Simulation summary

compound & symmetry & theory & remark & ΔE relative to the ZB phase [meV atom⁻¹] \\
\hline
GaAs & R-3m & WC & doubtful: it includes the strain energy of another functional's geometry & 135.0 \\
InN & P-6m2 & PBE & - & 563.5 \\